First-principles data

We ran r²SCAN on monoclinic copper(I) tetrafluoroborate (CuBF4) in #14 and found that its electron band mass is 1.20 m0.
We ran r²SCAN+U on triclinic F6 Pu1 Ti1 in #2 and found that its electron band mass is 9.80 m0.